{"compound": "FePdGe2", "space_group": "P21/m", "method": "DFT-r2SCAN", "density [g/cm³]": 8.58, "energy above competing phases [meV/atom]": 68, "cohesive energy [eV/atom]": 4.30, "states at Fermi level [per eV per atom]": 0.30}
{"compound": "TlSbO2", "space_group": "P4mm", "method": "rev-vdW-DF2", "volume [Å³/atom]": 19}